Q: What does r2SCAN+rVV10 give for Ge(100)-(2×1), with one H on each dimer atom, after adsorbing 3.1 O per nm² (1.28 nm² cell) (remark: a rebuilt layer, which a real surface needn't reach; from a provisional projection)?
A: The mean ICOHP of the intact Ge–Ge back bonds before modification, for surface Ge bonded to 2 O of the added atoms is -5.22 eV and the mean ICOHP of remaining germanium–germanium back bonds after the modification at surface Ge attached to 2 added O is -5.30 eV.